Computed values

| Formula | System | Functional | Remark | Mean initial-state ΔE$_B$(O 1s) for the 4 sites with 2 Ga + 1 Zn coordination (zero at the mean of all O sites) [eV] | Mean initial-state ΔE$_B$(O 1s) for the 3 sites with O–Ga coordination number 3 (zero at the mean of all O sites) [eV] | Mean initial-state ΔE$_B$(O 1s) for the 4 sites with 1 Ga + 2 Zn coordination (zero at the mean of all O sites) [eV] | Mean initial-state ΔE$_B$(O 1s) for the 10 sites with 2 In + 1 Ga coordination (zero at the mean of all O sites) [eV] | Site-averaged initial-state O 1s core-electron binding energy (CEBE) shift in the 2 In + 1 Ga + 1 Zn coordination environment (8 sites, zero at the mean of all O) [eV] | Mean initial-state ΔE$_B$(O 1s) for the 3 sites with 2 In + 1 Zn coordination (zero at the mean of all O sites) [eV] |
|---|---|---|---|---|---|---|---|---|---|
| amorphous InGaZnO4 | 96 O atoms, defect-free, quenched sample 3 | r2SCAN meta-GGA | not checked against measurements; a learned potential made the glass | -0.03 | 0.36 | -0.10 | -0.29 | 0.19 | -0.23 |